formula, symmetry, system, theory, bulk modulus B_0 [GPa], experiment
BP, Fmm2, on the lattice of BAs, rev-vdW-DF2, 36, "unstrained BP (diamond-like, F-43m): bulk modulus = 174 GPa"
MgAgPO₄, #63, -, MACE-MPA-0+D3(BJ) (machine-learned potential), 113, -
MgCdZn₂Te₄, #156, -, GGA-PBE, 38, -
Li₂BiNbO₆, #148, -, GGA-PBE, 119, -
LaLuF6, P2/m, -, GGA-PBEsol, 77, -
Zn5Se2Te3, I-4m2, -, GGA-PBE, 48, -
NbAu₂, #191, at 3 GPa, GGA-PBEsol, 223, -
Fe₆CoPd, #38, -, EAM (force field), 181, -
Na₆CdBr₈, #225, -, PET-OMAD-S (machine-learned potential), 17, -
In₂GaP₂As, #44, -, MACE-MPA-0 (machine-learned potential), 67, -
Pd, -, -, GFN1-xTB (tight binding), 150, bulk modulus = 180.8 GPa (fcc)
ordered PbBr₀.₅I₁.₅, #156, -, PBE+D3(BJ), 14, -